Simulation summary

| crystal | space group | system | theory | remark | surface energy σ [J/m2] |
|---|---|---|---|---|---|
| Mg4Ni3(1 1 0) surface | C2/m | 11.4 Å film | AM05 | doubtful: it includes the strain energy of another functional's geometry | 1.3 |